DFT results

HSE06 run on Hf4AlC2Se in P-6m2 (remark: doubtful: it includes the strain energy of another functional's geometry) finished: formation enthalpy = -1.0 eV per atom
WC run on TaPtAl in I4mm finished: formation enthalpy = -0.7 eV per atom
vdW-DF3-opt1 run on Ba2Sr2ZnAu in P-4m2 finished: formation enthalpy = -0.3 eV per atom
HSE06 run on In2PSb in R3m finished: formation enthalpy = -0.2 eV per atom
PET-OMAD-S (machine-learned potential) run on cubic Ir2Si in #225 finished: formation enthalpy = -0.5 eV per atom
HSE06 run on orthorhombic AsPO4 in #63 (remark: doubtful: it includes the strain energy of another functional's geometry) finished: formation enthalpy = -1.8 eV per atom
MS2 run on Cu2InAlTe4 in I-4 (remark: doubtful: it includes the strain energy of another functional's geometry) finished: formation enthalpy = -0.3 eV per atom
PBEsol run on monoclinic AgBiO3 in #12 finished: formation enthalpy = -0.6 eV per atom
PBEsol run on orthorhombic CdZn2S2Se in #44 finished: formation enthalpy = -0.7 eV per atom
PBEsol run on tetragonal BaAuP in #109 finished: formation enthalpy = -0.9 eV per atom
LDA run on monoclinic ordered Na0.5Li0.5HgI3 in #8 (remark: doubtful: it includes the strain energy of another functional's geometry) finished: formation enthalpy = -1.0 eV per atom
revTPSS run on Hf2MnRu in Fm-3m finished: formation enthalpy = -0.5 eV per atom
r2SCAN run on NbRuCu in I4mm finished: formation enthalpy = -0.1 eV per atom
r2SCAN run on CdHg2Zn2Se5 in R3m finished: formation enthalpy = -0.6 eV per atom
r2SCAN run on orthorhombic SrSc2S2Se2 in #66 finished: formation enthalpy = -2.0 eV per atom
HSE06 run on hexagonal BaNiCu in #187 (remark: doubtful: it includes the strain energy of another functional's geometry) finished: formation enthalpy = 0.1 eV per atom
HSE06 run on tetragonal Ti2CuPd5 in #139 finished: formation enthalpy = -0.6 eV per atom
r2SCAN run on tetragonal ordered Al3Mo0.5W0.5Co2 in #139 finished: formation enthalpy = -0.4 eV per atom
r²SCAN+D3(BJ) run on monoclinic Bi6S2Se2Te5 in #12 finished: formation enthalpy = -0.3 eV per atom
LDA run on SnGe3SeS2Te in Pm (remark: doubtful: it includes the strain energy of another functional's geometry) finished: formation enthalpy = -0.2 eV per atom
r2SCAN run on rhombohedral MgPb5ZnTe7 in #160 finished: formation enthalpy = -0.4 eV per atom
PBEsol run on orthorhombic In3As2N in #36 finished: formation enthalpy = -0.1 eV per atom
PET-OMAD-S (machine-learned potential) run on Zn2SeTe in R-3m finished: formation enthalpy = -0.3 eV per atom
AM05 run on orthorhombic TaW2Ti in #44 finished: formation enthalpy = -0.1 eV per atom
MS0 run on monoclinic ordered AgAlS0.5Te0.5Se in #5 finished: formation enthalpy = -0.6 eV per atom
SG4 run on monoclinic ordered HgS0.5Se0.25Te0.25 in #8 finished: formation enthalpy = -0.1 eV per atom
r²SCAN+SOC run on tetragonal Ti2ZrZn3 in #123 finished: formation enthalpy = -0.3 eV per atom
HSE06 run on In4Al2NAs5 in Pm finished: formation enthalpy = -0.3 eV per atom
PET-MAD-S 1.6 (machine-learned potential) run on orthorhombic ZrW2Si6 in #21 finished: formation enthalpy = -0.3 eV per atom
SCAN run on cubic IrAl3 in #223 finished: formation enthalpy = -0.8 eV per atom
r2SCAN run on orthorhombic BaZn2Ge2 in #69 finished: formation enthalpy = -0.4 eV per atom
r²SCAN+rVV10 run on orthorhombic Ti2MnFePt4 in #65 finished: formation enthalpy = -0.8 eV per atom